Calculated properties

## Li2S (lithium sulfide) [Immm], S-site Bi (BiS), 1-in-8 doping, with +3.6% equibiaxial strain parallel to (110)
DFT (PBE) results
substitution energy: 4.3 eV

## L12 AlFe3, (111) facet, thickness t = 8.3 Å
DFT (PBEsol) results
mean nearest-neighbour distance: 2.470 angstrom
film thickness (nucleus to nucleus): 6.629 angstrom
smallest interatomic separation: 2.446 angstrom

## ZrTa2C3 (zirconium tantalum carbide) [P-3m1]
DFT (PBEsol) results
density of states within about 0.4 eV of the Fermi energy: 0.301 states/eV per atom

## MgCd3Zn4O8 [P3m1], neutral O vacancy (site 5 of 8), 48-atom cell, from the pure elements
MACE-MPA-0 (machine-learned potential) results
defect formation enthalpy ΔHf: 3.7 eV

## ordered NbAs0.25P0.75 [C2], P-site Si (SiP) (site 1 of 2), doped with 16.7% silicon
DFT-LDA results
remark: doubtful: the average over energy may be far from the value at the Fermi level itself, and can even change the other way
density of states within about 0.4 eV of the Fermi energy: 0.381 states/eV per atom

## Al3As2Sb [P3m1], neutral Al vacancy (VAl) (next to 4 As), 24-atom supercell, referenced to the pure elements
PBE+D3(BJ) results
remark: doubtful: it includes the strain energy of another functional's geometry
defect formation enthalpy ΔHf: 3.4 eV

## tetragonal SiS2 [I-42d], (110) facet, thickness t = 5.7 Å
DFT (PBEsol) results
electron affinity (EA): 4.2 eV

## beta-Si3N4, neutral N vacancy (VN) (site 2 of 2), N-rich limit, 28-atom supercell
DFT (PBE) results
remark: doubtful
defect formation enthalpy ΔHf: 5.6 eV

## NbFe6Ge6 (niobium iron germanide) [P6/mmm], (10-11) facet, thickness t = 11.5 Å
DFT (PBE) results
density of states within about 0.2 eV of the Fermi energy: 0.914 states/eV per atom
spin polarisation in the vicinity of the Fermi level: -10.77 %
maximum atom-resolved spin moment: 2.232 μ_B

## Pt3PdSi4 (platinum palladium silicide) [Pm], neutral Pd vacancy (VPd), 32-atom supercell
DFT (PBE) results
avg. 1NN radial relaxation around the defect (+ outward, − inward): -0.107 angstrom
maximum displacement of a host atom from its unrelaxed position: 0.247 angstrom

## ordered WSe1.5S0.5 [Cm], freestanding sheet, 1L
r2SCAN+D3(BJ) results
remark: doubtful
electron affinity (EA): 3.8 eV

## I-Cu2WS4 [I-42m], freestanding sheet, 1L
rev-vdW-DF2 results
electron affinity (EA): 4.2 eV

## MgCuAs (magnesium copper arsenide) [P4/nmm]
DFT-LDA results
density of states within about 0.4 eV of the Fermi energy: 0.098 states/eV per atom

## Li2TaNbO6 [R-3]
MACE-MPA-0 (machine-learned potential) results
mean atomic volume: 11 Å^3/atom

## InGa2N3 (indium gallium nitride) [Cmc21], (100) facet, thickness t = 9.9 Å
HSE06@PBE results
calculated Eg^dir: 2.348 eV

## HfZr3S8 [P-3m1], sheet, 2 layers
PBE+D3(BJ) results
ionization potential: 6.4 eV

## rock-salt EuO, neutral O vacancy (VO), O-rich limit, 32-atom supercell
r2SCAN meta-GGA results
remark: doubtful: it includes the strain energy of another functional's geometry
defect formation enthalpy ΔHf: 6.7 eV

## InGaS3 [R3c], (11-20) surface, 6.4 Å film
DFT (PBEsol) results
surface formation energy: 0.4 J/m^2

## Sn7ZnO8 (tin zinc oxide) [Pmm2]
PBE+D3(BJ) results
formation enthalpy: -1.3 eV/atom

## GaPb2Sn2 intermetallic [P2/c]
DFT (PBEsol) results
mean atomic volume: 27 Å^3/atom

## ordered Sn0.25Ge0.75 [P-4m2]
r2SCAN meta-GGA results
mean atomic volume: 26 Å^3/atom

## K2PtSi2 (potassium platinum silicide) [P-3m1], (11-20) facet, thickness t = 5.7 Å
DFT (PBE) results
remark: doubtful: the cells may differ in a second way, such as a distortion that only some of them made, so their differences needn't come from the stated change
surface formation energy: 0.2 J/m^2

## Fe2PtPd intermetallic [Pmmm], (110) facet, thickness t = 4.3 Å
DFT (PBE) results
remark: doubtful
spin polarisation in the vicinity of the Fermi level: -55.68 %

## YScAl2N4 (yttrium scandium aluminum nitride) [Pmmm]
DFT-LDA results
remark: doubtful: it includes the strain energy of another functional's geometry
formation enthalpy: -1.5 eV/atom